First-principles data

- tetragonal (P42/nmc) ZrO2 with uncompensated vacancies on 1.56% of the O sites, clamped to the polar phase's (111) plane at 0% biaxial strain, in its own lowest orientation, Zr32O63 cell: r2SCAN+rVV10 (remark: not checked against measurements) shortest axis of the pseudocubic unit cell 5.079 angstrom, intermediate pseudocubic lattice constant 5.080 angstrom, longest pseudocubic lattice parameter 5.208 angstrom
- asymmetric (2 -3 5)/(-1 0 -1) boundary between MnP-type NiSi grains misoriented by 104° with oxygen in interstitial boundary sites, site ranked 1 of 156 from the most stable by a learned potential, 0.79 solute atoms per nm²: r2SCAN + Landauer transport (remark: this method missed its lab check on pure metals' clean boundaries; may depend on the cell's size; may not be converged) ΔRA relative to the clean boundary 0.010 fΩ m², specific resistance 1.95 fΩ m², mean probability of electron backscattering into the (2 -3 5) grain for incidence from that grain 52.1 %, mean probability of electron backscattering into the (-1 0 -1) grain for incidence from that grain 55.7 %, Landauer G/A 0.2766 ×10¹⁵ S/m²
- pristine Cu(111), full inhibitor layer of acetone (bound by acetone → C3H5O* + ½ H2), 1.48 nm² cell, 4.7 molecules per nm²: RPBE//r2SCAN+rVV10 (remark: r2SCAN+rVV10 missed its lab check on layers' densities and losses; the full layer is unfavourable at 200 °C and 100 Pa) mean ΔE_rxn per molecule 1.31 eV, reaction energy of putting back the most weakly held molecule 1.56 eV
- OSG (SiCOH) with one methyl group per Si atom (modeled as Si22C22O33H66), one Ne atom, at one cell's lowest site, centred 2.37 Å from the nearest atom of the undisturbed glass, closest contact Ne to H 2.54 Å, at rest: r2SCAN+rVV10 (remark: the glass is a bond-switching model) net Bader charge of the neon atom -0.02 e, largest single-atom displacement of the glass network 0.18 angstrom, energy cost of deforming the glass 0.01 eV
- dissociation AlH2(Me-amd)* → AlH2* + Me-amd* on the Ir(111) surface, Me-amd: N,N'-dimethylacetamidinate: rev-vdW-DF2 transition-state Al–N bond length for the bond being broken 2.58 angstrom, transition-state imaginary-mode wavenumber with immobile slab atoms, sign dropped 152 cm^-1, net QTAIM charge on the adsorbate in the transition state 0.86 e, ZPVE correction to the forward barrier height 0.02 eV
- Co–ring bond cleavage on Si-terminated CoSi2(111) (Co(cyclo[CCHCHCHCH])* → Co* + cyclo[CCHCHCHCH]*): rev-vdW-DF2 (remark: this method puts whole depositions too far uphill) reaction energy for separately adsorbed reactants and products 0.50 eV
- gas-phase dissociative attachment (e + Mo(PF3)4 → PF3 + Mo(PF3)3⁻): r2SCAN-D4//ωB97X-D3(BJ) (remark: not checked against measurements) thermodynamic threshold energy at 0 K -0.21 eV
- Ru(0001) with subsurface interstitial N, the most weakly bound atom of an adsorbed layer of 10.5 N atoms/nm² (6 per cell), with the others left on the surface, most stable site up to 2.15 Å deep: BEEF-vdW on rescaled rev-vdW-DF2 geometries (remark: the same calculation in rev-vdW-DF2 missed its lab check on pure metals; reference state: metastable, as a structure with two adatoms bonded lies lower) energy difference ΔE with respect to N at the surface adsorption site 0.48 eV
- gaseous SiF3(OPh), name: trifluoro(phenoxy)silane: r2SCAN-D4//ωB97X-D3(BJ) (remark: not checked against measurements) IP_vert 8.98 eV, ionization energy (adiabatic) 8.61 eV
- bulk solid Ti(C5H5)2Cl2, molecular crystal, space group P-1, 4 formula units per primitive cell, hypothetical packing copied from the Zr analogue: r2SCAN+rVV10//rev-vdW-DF2 (remark: the same calculation in rev-vdW-DF2 missed its lab check on differences between like compounds) static-lattice sublimation energy 120.5 kJ mol⁻¹, enthalpy of sublimation at 298 K 115.4 kJ mol⁻¹
- initially bare Si0.5Ge0.5(100), with buckled dimers (p(2×2)), after adsorbing 4.9 F per nm², 1.23 nm² cell: rev-vdW-DF2//r2SCAN+rVV10 (remark: a rebuilt layer, which a real surface needn't reach; one random arrangement of the alloy; r2SCAN+rVV10 missed its lab check on level shifts) ΔE_vac vs. the unmodified surface (referenced to the potential deep in the slab) 0.78 eV
- Pt3Ga7 (Im-3m), r2SCAN structure: HSE06 mean Fermi velocity vF 10.1 ×10⁵ m/s
- tetragonal (P42/nmc) ZrO2 with Er on 6.25% of the cation sites and compensating vacancies on 1.56% of the O sites, clamped to the polar phase's (001) plane at 0% biaxial strain, in its own lowest orientation, one quasi-random Zr30Er2O63 cell: r2SCAN+rVV10 (remark: this method missed its lab check) mean static dielectric constant at fixed strain 45.5, static ε^S33 in the film frame, with the fourfold axis in the film plane 59.2, smallest eigenvalue of the static εr tensor at zero strain change 19.9, intermediate principal clamped static permittivity ε^S 53.7, largest principal static dielectric constant at fixed strain 62.8
- B3 aluminum phosphide, N(P), neutral, 1e20 defects/cm³: PBEsol (partly with r2SCAN force constants) + T-matrix and Boltzmann transport (remark: the same calculation in r2SCAN missed its lab check) kL (T = 200 K) 97.6 W/m-K, kL (T = 400 K) 44.8 W/m-K, kL (T = 600 K) 29.1 W/m-K
- hydroxylated m-ZrO2(-111) [4.5 bridging OH nm⁻²], etch step *Zr + *OH + HF(g) + HF(g) → *Zr-F + HF(g) + H2O(g) (HF turning OH into H2O, with a second HF as the proton's relay), 1.33 nm² cell: r2SCAN+rVV10 d(Zr–F) of the new bond in the product 1.98 angstrom
- 4H-silicon carbide, V(C)–Ga(Si) complex, on the hexagonal site of Si and the quasi-cubic site of C, net spin 0 μB at charge +1 and 1 μB at charge 0: DD-r2SCAN (remark: from an extrapolated curve; such barriers missed their lab check, and real ones can be far lower) classical electron trapping barrier from configuration-coordinate potential energy curves, defect charge +1 before capture 0.43 eV
- ionizing collision of an electron with a free GeFI molecule producing GeI + F⁺ + 2e: B2GP-PLYP-D3(BJ)//ωB97X-D3(BJ) (remark: not checked against measurements) thermodynamic threshold energy at 0 K 22.61 eV
- glassy Ga2O3, H atom (neighbours Ga at 1.54 Å (which has 3 O); nearest O at 2.81 and 2.85 Å) at an O vacancy holding one H (charge +1; as H on metal; the missing O was bonded to 3 Ga; nearest metals Ga at 1.7 Å, Ga at 2.5 Å, Ga at 2.6 Å, Ga at 3.6 Å and Ga at 3.6 Å): HSE06 on r2SCAN geometries (remark: such values missed their lab check, which had only other elements; a learned potential made the glass; includes a lasting rearrangement of the glass) ²H quadrupolar coupling constant (C_Q) 0.079 MHz, electric field gradient asymmetry parameter 0.03
- pristine Co(0001), tricarbonyl(trimethylenemethane)ruthenium adsorbed on a full inhibitor layer of ethanol (bound by EtOH → C2H5O* + ½ H2; 5.4 per nm²), less one molecule per cell,, 1.47 nm² cell: rev-vdW-DF2//r2SCAN+rVV10 (remark: not checked against measurements; the reference layer relaxed to a lower form) molecular adsorption energy (negative if bound) -0.41 eV
- half-monolayer (2×1) phase of O in triply coordinated sites on Mo(110), F atom (in C2F3O2; bonded to C; one of 3 alike) of reacted CF3COOH (split into C2F3O2 (on Mo) and H (on Mo)), coverage 0.89 per nm²: r2SCAN on r2SCAN+rVV10 geometries (remark: other products may be lower) Bader atomic charge q(F) in the electronic ground state -0.66 e, Bader charge on core-ionised F, counting the hole's positive charge 0.06 e, increase in the adsorbate's Bader electron population with the core hole (an overestimate of the charge transfer) 0.38
- gas-phase reaction SiBr2I2 → SiBr2I + I: CCSD(T)//PBE0-D3(BJ) reaction enthalpy at 298 K 281.3 kJ mol⁻¹
- gas-phase dissociative electron attachment e⁻ + Hf(MeCp)2Me(OMe) → Hf(MeCp)Me(OMe) + MeCp⁻: r2SCAN-D4//ωB97X-D3(BJ) (remark: not checked against measurements) thermodynamic threshold energy at 0 K 2.32 eV
- ion-pair production in the gas phase (e + SnClI2 → SnClI⁺ + I⁻ + e): ωB97M-V//ωB97X-D3(BJ) (remark: not checked against measurements) thermodynamic threshold energy at 0 K 7.08 eV
- La3Te4 (I-43d), r2SCAN structure: r2SCAN + spin-orbit coupling (remark: without dispersion, so weakly bound layers or chains may lie too far apart) product of bulk resistivity and electron mean free path, ρ₀λ, for constant mean free path 29.7 ×10⁻¹⁶ Ω m²
- aqueous conversion of [In(C5H10NO2S)(H2O)4]²⁺ (pentagonal bipyramidal, singlet, ligand bound by 1 amine N, 1 carboxyl O and 1 thioether S) to [In(C5H10NO2S)(H2O)3]²⁺ (octahedral, singlet, ligand bound by 1 amine N, 1 carboxyl O and 1 thioether S), balanced by liquid water; ligand, in any protonation state: L-methioninate: r2SCAN-D4/SMD//B3LYP-D4 with no outer waters (remark: not checked against measurements) ΔG° at 25 °C -6.4 kJ mol⁻¹
- single gas-phase pair of neutral He and Zr atoms, lowest electronic state found, spin-unrestricted: scalar-relativistic LDA (remark: unlike r2SCAN's) net unpaired electron count at an internuclear distance of 0.1 Å 4, net unpaired electron count at an internuclear distance of 0.2 Å 4, net unpaired electron count at an internuclear distance of 0.25 Å 4, net unpaired electron count at an internuclear distance of 0.6 Å 2, net unpaired electron count at an internuclear distance of 1.1 Å 2, net unpaired electron count at an internuclear distance of 1.2 Å 2
- O interstitial in amorphous InGaZnO4, at a site where it rests at charge 0 as a peroxide ion, with O bonded to Ga at 2.05 Å, and O bonded to In at 2.15 Å, In at 2.21 Å, In at 2.65 Å: DD-PBE0 (remark: a learned potential made the glass; not checked against measurements, and a related check on crystals missed; a single hole may be bound too weakly; one site in one model) E_CBM - E(0/−1) 0.85 eV, E_CBM - E(−1/−2) 1.47 eV, E(0/−1) - E_VBM 2.58 eV, E(−1/−2) - E_VBM 1.96 eV
- W at the coincidence boundary between Mo (001) and TiN (001), one solute atom per 0.79 nm², matched at 8:9 surface cells, rotated by 45°, TiN strained by -0.7% and -0.7%: RPBE (remark: not checked against measurements; an idealized interface, with no sites tried inside the TiN) min E_seg vs. substitutional solute in bulk Mo (E_seg < 0: segregation favored) 0.15 eV
- product complex of the gas-phase silylation Nb(N(CH3)2)5 + SiH4 → Nb(N(CH3)2)4(SiH3) + HN(CH3)2, singlet: ωB97X-D3(BJ) Nb–N distance (bond broken in the reaction) 2.50 angstrom, Mayer bond order of the reaction's scissile Nb–N bond 0.31, H–Si distance (bond broken in the reaction) 4.13 angstrom, Mayer bond order of the reaction's scissile H–Si bond 0.00, separation of the niobium and silicon atoms between which the reaction forms a bond 2.68 angstrom, Mayer bond index of the Nb-Si bond that the reaction creates 0.89
- gaseous Ru(C6H6)⁺, doublet, cation of: (benzene)ruthenium: ωB97X-D3(BJ) length of the shortest bond between central Ru and ligand C 2.146 angstrom, longest Ru(center)–C(ligand) distance 2.258 angstrom
- amorphous multicomponent oxide with In, Ga and Zn cations in a mole ratio of 4:2:3, In atom (neighbours O at 2.10, 2.20, 2.21, 2.27, 2.31 and 2.54 Å; nearest metal Ga at 3.05 Å; 4.62 Å from the defect) at an O vacancy (charge +1; the missing O was bonded to 2 In and 2 Zn; nearest metals In at 2.0 Å, Zn at 2.2 Å, Zn at 2.6 Å, In at 3.2 Å and In at 3.5 Å): HSE06 on r2SCAN geometries (remark: a learned potential made the glass; it may ionize in a larger cell; this form is never the stable one in HSE06) s-channel spin population in the atom's projector augmented-wave sphere 0.011 electrons, l = 1 projected spin population in the atom's PAW augmentation sphere 0.000 electrons, d-projected spin population within the atomic PAW sphere 0.000 electrons
- (001)-oriented anatase TiO2 after surface hydroxylation (4.7 × 10¹⁴ terminal OH groups/cm²), surface O atom (bonded to H and 2 Ti, and to Ti of the adsorbate; 1.2 Å below the adsorbate-free surface's top heavy atom) beside the adsorbed product of the step O-Ti(OiPr)3* + H2O → O-Ti(OH)(OiPr)2* + iPrOH (earlier: Ti(OiPr)4 binds at O-H and loses OiPr as iPrOH), coverage 0.78 per nm²: PBEsol ΔSCF on r2SCAN+rVV10 geometries (remark: its lab check passed, but had no case like this; the real surface's full reconstruction is left out; the product may have lower forms) binding energy Eb of the oxygen 1s level with respect to the vacuum level of the surface without adsorbates (calibrated to one measured line) 537.10 eV, ΔEB(O 1s) relative to the substrate line 1.42 eV